## Mg2Zn4S2Te3Se (space group C2)
HISS results
remark: doubtful: it includes the strain energy of another functional's geometry
alloy formation enthalpy from the Imm2 parent compounds MgZn2SSe2 and MgZn2STe2: 0.046 meV/atom